DFT results

AgIn (R-3m) / optB88-vdW / N(E) within ~0.4 eV of E<sub>F</sub> 0.359 states/eV per atom
Co2Al13Cd (Amm2), -1% biaxial strain in the (001) plane / WC / N(E) within ~0.4 eV of E<sub>F</sub> 0.402 states/eV per atom
ZrMoPt<sub>4</sub>Si<sub>6</sub> (Pm), -0.75% uniaxial deformation along [001] / WC / N(E) within ~0.4 eV of E<sub>F</sub> 0.282 states/eV per atom
TiTa<sub>5</sub>Al<sub>2</sub>C<sub>4</sub> (P3m1), -0.8% uniaxial deformation along [11-20] / DFT (LDA) / N(E) within ~0.4 eV of E<sub>F</sub> 0.277 states/eV per atom / total energy per atom referenced to zero strain 1.062 meV/atom / uniaxial stress (+ tensile, − compressive) -3.264 GPa
CoAuAg<sub>2</sub> (Pmm2), nonmagnetic calculation / DFT-PBE (remark: doubtful) / N(E) within ~0.4 eV of E<sub>F</sub> 1.171 states/eV per atom
Zr4SSeTe6 (P3m1), lattice parameters set to Mo4SSeTe6 values / optB88-vdW (remark: doubtful) / N(E) within ~0.4 eV of E<sub>F</sub> 0.873 states/eV per atom
VAsF (Cmmm) / DFT-r2SCAN / N(E) within ~0.4 eV of E<sub>F</sub> 0.348 states/eV per atom / spin polarization near the Fermi level 16.03 % / highest spin magnetic moment among all atomic sites 1.863 μ_B
Hf<sub>2</sub>TiWSi<sub>8</sub> (C222), shear strain of +3.38% between the [001] and [100] directions / DFT-PBE / N(E) within ~0.4 eV of E<sub>F</sub> 0.306 states/eV per atom / total energy per atom referenced to zero strain 5.914 meV/atom / σ<sub>shear</sub> 3.769 GPa
TiVO<sub>4</sub> (P2<sub>1</sub>/c), -0.8% uniaxial deformation along [100] / DFT (LDA) / N(E) within ~0.4 eV of E<sub>F</sub> 0.443 states/eV per atom / spin polarization near the Fermi level 77.56 % / highest spin magnetic moment among all atomic sites 0.877 μ_B
MnFe<sub>2</sub>Pd<sub>2</sub>Ni<sub>7</sub> (Pmm2), under uniaxial strain of +1.6% in the [010] direction, other dimensions fixed / DFT-PBE / N(E) within ~0.4 eV of E<sub>F</sub> 0.841 states/eV per atom / spin polarization near the Fermi level -45.90 % / highest spin magnetic moment among all atomic sites 3.519 μ_B / total energy per atom referenced to zero strain 2.405 meV/atom / uniaxial stress (+ tensile, − compressive) 3.953 GPa
Sn<sub>4</sub>SSe<sub>5</sub>Te<sub>2</sub> (P3m1) / PBE+D3 / N(E) within ~0.4 eV of E<sub>F</sub> 0.270 states/eV per atom
Sr<sub>2</sub>PdAu<sub>3</sub>Ge<sub>4</sub> (I2<sub>1</sub>2<sub>1</sub>2<sub>1</sub>) / DFT-r2SCAN / N(E) within ~0.4 eV of E<sub>F</sub> 0.376 states/eV per atom / ΔE relative to the C222 configuration 1.375 meV/atom
In<sub>2</sub>AsSb (P4mm), relaxed from a Pmm2 structure / PBEsol+D3(BJ) (remark: doubtful) / N(E) within ~0.4 eV of E<sub>F</sub> 0.368 states/eV per atom
Ge<sub>9</sub>Si<sub>2</sub>C<sub>5</sub> (Pm) / vdW-DF-cx / N(E) within ~0.4 eV of E<sub>F</sub> 0.279 states/eV per atom
Ga<sub>4</sub>Al<sub>3</sub>N<sub>4</sub>Sb<sub>3</sub> (Cm) / PBE+D4 / N(E) within ~0.4 eV of E<sub>F</sub> 0.169 states/eV per atom
BaSrAu10 (P6/mmm), -0.8% uniaxial strain along [0001] / WC / N(E) within ~0.4 eV of E<sub>F</sub> 0.368 states/eV per atom